## MoCrCaO6 in Cm
r²SCAN results
remark: doubtful: the cell and its end members may not have kept one structure
energy of mixing from CaCr2O6 and CaMo2O6 in the C2/m structure: -34.14 meV/atom